Computed values

| Formula | Space group | System | Theory | Remark | Result | lab value |
|---|---|---|---|---|---|---|
| Ni₄FeZr | F4̄3m, No. 216 | - | PET-OMat-S (machine-learned potential) | - | formation energy -0.28 eV per atom | - |
| SnPd₆Cr | P4/mmm, No. 123 | - | DFT (PBEsol) | - | density of states within about 0.4 eV of the Fermi level 0.913 states/eV per atom; spin polarisation near the Fermi level 46.19 %; largest spin moment on one atom 2.835 μB | - |
| Al₂InAs₂Sb | I4̄m2, No. 119 | - | HSE06 hybrid DFT | - | formation energy -0.40 eV per atom | - |
| HfTaNb2S8 | - | Te substituting for S (next to 2 Nb and 1 Ta) in a sheet, 1 in 24 | r2SCAN meta-GGA | - | lattice constant a 3.462 Å; lattice constant b 11.99 Å; height between the outermost atoms 3.629 Å; mean distance from the doped site to its 3 nearest neighbours 2.801 Å; change in area per atom 0.607 % | - |
| AgK₃F₄ | P6₃/mmc, No. 194 | - | HSE06 hybrid DFT | doubtful: the cell and its end members may not have kept one structure | energy of mixing from AgF and KF in the P63/mmc structure 17.74 meV/atom | - |
| ZnBeS₂ | Pmn2₁, No. 31 | - | r2SCAN meta-GGA | - | volume 16.9 Å³ per atom | - |
| Sc₆SeS₅ | C2/m, No. 12 | - | HSE06 hybrid DFT | - | density of states within about 0.4 eV of the Fermi level 0.405 states/eV per atom | - |
| Zr₄N₄BrClI₂ | Fmm2, No. 42 | - | DD-RSH-CAM | - | computed band gap 2.78 eV | - |
| Y4ON | F222 | - | r2SCAN meta-GGA | - | density 5.205 g/cm³; mean distance to the nearest neighbour 2.402 Å; mean distance from O to its 6 nearest neighbours 2.446 Å; mean distance from N to its 6 nearest neighbours 2.415 Å | - |
| K3WS4 | I-43m | (001) surface, 15.2 Å film | r²SCAN+SOC | - | work function 3.17 eV | - |
| Al₂NiSr(112̄0) slab | R3̄m, No. 166 | 6.3 Å slab | HSE06 hybrid DFT | - | work function 3.60 eV | - |
| rhombohedral samarium oxide fluoride | - | - | SevenNet-l3i5 (machine-learned potential) | - | volume 14.6 Å³ per atom | - |
| Sn3GeO8 | Immm | (001) surface, 10.0 Å film | DFT-LDA | - | electron affinity 6.45 eV | - |
| Bi₂GaBa₇O₂(001) slab | I4/mmm, No. 139 | 14.4 Å slab | r2SCAN meta-GGA | - | mean distance to the nearest neighbour 2.967 Å; distance between the film's outermost nuclei 11.36 Å; shortest distance between two atoms 2.683 Å | - |
| Zn₅Se₄Te | Cm, No. 8 | Ga_{Zn} (next to 3 Se and 1 Te), substitution level 1/15 | r2SCAN meta-GGA | - | substitution energy 1.55 eV | - |
| AgPt₂Se₃ | P3̄m1, No. 164 | - | DFT (PBEsol) | - | bulk modulus 69 GPa | - |
| Ba₉Ge₄O | C2/m, No. 12 | neutral Geᵢ, vs. pure elements, 28 atoms/cell | SevenNet-0 (machine-learned potential) | - | formation energy -0.57 eV | - |
| CoCr2O4 | I41/amd | Ga substituting for Co, 1 in 4 | DFT (PBEsol) | doubtful: the moment doesn't fit the electron count, so bands are partly filled on this k-mesh | net spin moment of the cell 15.82 μB; largest spin moment on one atom 2.781 μB | - |
| MoWTa₂ | P4/mmm, No. 123 | - | r2SCAN meta-GGA | - | density of states within about 0.2 eV of the Fermi level 0.723 states/eV per atom; mean Fermi velocity 6.417 10⁵ m/s | - |
| Co₂CaP₂ | P3₂21, No. 154 | Cu_{Co} (site 2 of 2), substitution level 1/12 | GAM | doubtful: it includes the strain energy of another functional's geometry | substitution energy 1.43 eV | - |
| Ba2HgAsSb | P21/m | - | r2SCAN meta-GGA | - | shortest distance between two atoms 2.570 Å | - |
| ZrTaMo14 | Cmmm | neutral He interstitial, 32-atom cell | vdW-DF2 | - | density of states within about 0.4 eV of the Fermi level 0.605 states/eV per atom | - |
| AlAg(100) slab | P4/nmm, No. 129 | 5.7 Å slab | r2SCAN meta-GGA | - | work function 4.17 eV | - |
| HfZrGe | P-62m | - | rVV10 | doubtful: it includes the strain energy of another functional's geometry | formation energy -0.55 eV per atom | - |
| CuScOS(101) slab | P4/nmm, No. 129 | 16.5 Å slab | r2SCAN meta-GGA | - | surface energy 0.33 J/m² | - |
| CrB-type YSi | Cmcm | Pt substituting for Y, 25% Pt | HSE06 hybrid DFT | - | density of states within about 0.4 eV of the Fermi level 0.414 states/eV per atom | - |
| calcium metagermanate (CaGeO₃) | R3̄, No. 148 | - | HSE06 hybrid DFT | - | computed widest gap near the Fermi level 5.726 eV; computed gap between filled and empty levels 5.726 eV | - |
| orthorhombic diantimony trisulfide | - | vanadium substituting for antimony (3-fold site), 12.5% V-doped | r²SCAN+rVV10 | - | net spin moment of the cell 2 μB; largest spin moment on one atom 1.862 μB | - |
| In₂Ag₃LiBa₂Ge₂ | Pmm2, No. 25 | - | PET-OMat-S (machine-learned potential) | - | formation energy -0.30 eV per atom | - |
| kesterite CZGeS | I4̄, No. 82 | Te_{Cu} (site 2 of 2), substitution level 1/8 | DFT (PBEsol) | doubtful: the moment doesn't fit the electron count, so bands are partly filled on this k-mesh | net spin moment of the cell 0.706 μB; largest spin moment on one atom 0.138 μB | - |
| Hf6FeNi | I4/mmm | (100) surface, 8.9 Å film | r2SCAN meta-GGA | - | surface energy 1.79 J/m² | - |
| AgCl | P42/mnm | (100) surface, 7.1 Å film | HSE12 | - | computed smallest direct gap 3.436 eV | bulk AgCl (phase not stated): smallest direct gap = 5.46 eV (4.2 K, exciton peak plus binding energy, optical absorption) |